DFT results

We ran DFT (r2SCAN) on Zn2CdS2Se (C222, no. 21) ((001)-plane biaxial strain: +1%) and found that its lowest optical phonon frequency at Γ (imaginary shown as negative) is 30.15 1/cm.